Crystal & Symmetry & Functional & Result \\
\hline
AgO6PtTe & C2/c & r2SCAN meta-GGA & occupation n_5p per Te atom 1.3; occupied Te 5p band center relative to the valence band maximum -6.26 eV; occupation n_2p per O atom 4.9; occupied O 2p band center relative to the valence band maximum -3.71 eV \\
Cs3CuK2P2 & R-3m & r2SCAN+rVV10 & ⟨q_Bader⟩(Cs) 0.65 e; ⟨q_Bader⟩(K) 0.73 e; ⟨q_Bader⟩(Cu) -0.13 e; ⟨q_Bader⟩(P) -1.64 e \\